Task: estimate the HSE06 result for Sn(Sc) in a sheet of ScPS₄ (1 of 6 replaced).
Answer: calculated widest gap near the Fermi level 1.318 eV, calculated gap between filled and empty levels 0.719 eV, net spin moment of the cell 1 μB and largest spin moment on one atom 0.229 μB

Q: What does HSE06 give for Se(Te) (site 1 of 2) in SrCa₅Te₆ [C2/m] (1 of 18 replaced)?
A: The calculated widest gap near the Fermi level is 2.362 eV and the calculated gap between filled and empty levels is 2.362 eV.

Task: estimate the AM05 result for In(Pd) in K₂PdF₃Cl [Amm2] (1 of 4 replaced) (remark: doubtful).
Answer: calculated widest gap near the Fermi level 1.444 eV

Task: estimate the HSE03 result for a sheet of HgSe.
Answer: calculated widest gap near the Fermi level 1.618 eV and calculated gap between filled and empty levels 1.618 eV

Q: What does HSE06 give for Ca(Pb)⁰ in CaPb₄S₅ [I4/m] (40-atom supercell)?
A: The calculated widest gap near the Fermi level is 1.794 eV and the calculated gap between filled and empty levels is 1.794 eV.

Q: What does HSE06 give for Te substituting for P (site 4 of 4) in Al6P4AsSb [Pm] (1 in 16)?
A: The calculated widest gap near the Fermi level is 1.144 eV and the calculated gap between filled and empty levels is 0.000 eV.

Q: What does HSE06 give for N(O) (site 5 of 6) in CdZn₅O₆ [Cm] (8.33% N doping)?
A: The calculated widest gap near the Fermi level is 1.091 eV, the calculated gap between filled and empty levels is 1.091 eV, the net spin moment of the cell is 1 μB and the largest spin moment on one atom is 0.486 μB.

Q: What does rev-vdW-DF2 give for Si(Al) (next to 1 Al and 3 Te) in GaAl₂Te₃ [C2/m] (1 of 12 replaced)?
A: The calculated widest gap near the Fermi level is 1.146 eV and the calculated gap between filled and empty levels is 0.000 eV.